DFT results

1. Br4KRb2Tl in P2/m, V_Rb⁰ (site 2 of 2), cell size N_atoms = 32: r2SCAN total magnetization of the cell 1 μB, largest on-site spin moment 0.069 μB
2. Bi2Cs2O5 in P1, N_O (site 5 of 5), with 20% nitrogen: PBEsol (remark: doubtful) total magnetization of the cell 0.242 μB, largest on-site spin moment 0.093 μB
3. Co5Ru3Si8 in R3, Ga_Co (next to 7 Si), 1/10 substitution: PBEsol (remark: doubtful) total magnetization of the cell 0.000 μB
4. ilmenite-type O3SnZn, Re_Zn, 1/8 substitution: r2SCAN+D3(BJ)-ATM total magnetization of the cell 3 μB
5. MnCo3Se4 in P-43m, Fe substituting for Mn, 1 in 4: PBEsol (remark: doubtful) total magnetization of the cell 5.879 μB
6. InNbO4 in Pnc2, Zn_In, 1/4 substitution: PBEsol (remark: doubtful: the moment doesn't fit the electron count, so bands are partly filled on this k-mesh) total magnetization of the cell 0.875 μB, largest on-site spin moment 0.121 μB
7. Ge3NiY2 in P6/mmm, Fe_Ni, 1/4 substitution: PBEsol (remark: doubtful) total magnetization of the cell 1.265 μB
8. α-O5V2, Ni_V, 1/8 substitution: PBEsol (remark: doubtful: the cell isn't fully relaxed) total magnetization of the cell 1.001 μB, largest on-site spin moment 0.738 μB
9. stannite Cu2S4SiZn in I-42m, In_Zn, 1/4 substitution: HSE06 (remark: doubtful) total magnetization of the cell 0.500 μB, largest on-site spin moment 0.169 μB
10. ordered Mg0.375Cd0.25Zn0.375S in Pm, V_Mg⁰ (site 1 of 3), cell size N_atoms = 32: PBEsol (remark: doubtful: the moment doesn't fit the electron count, so bands are partly filled on this k-mesh) total magnetization of the cell 1.587 μB, largest on-site spin moment 0.278 μB
11. O4V2Zn in R3m, Vac_O⁰ (site 2 of 4), cell size N_atoms = 28: GAM total magnetization of the cell 16 μB, largest on-site spin moment 2.045 μB
12. K2Se4SnZr in P2/m, Se_i⁰, cell size N_atoms = 32: LDA total magnetization of the cell 0.000 μB, largest on-site spin moment 0.000 μB
13. c-In2O3, Au_In (site 1 of 2), 1/16 substitution: PBEsol total magnetization of the cell 1.926 μB, largest on-site spin moment 0.806 μB
14. Ag2ZnSnS4 in I-42m, Pd substituting for Sn, 1 in 4: HSE06 (remark: doubtful) total magnetization of the cell 0.000 μB, largest on-site spin moment 0.000 μB
15. Bi2Sb4SeTe8, neutral Se-on-Sb antisite (site 3 of 4) in a sheet, 30-atom cell: HISS (remark: doubtful) total magnetization of the cell 1 μB
16. Ba2S4Si in Ama2, V_Ba⁰ (11-fold site), cell size N_atoms = 28: PBEsol total magnetization of the cell 1.916 μB, largest on-site spin moment 0.251 μB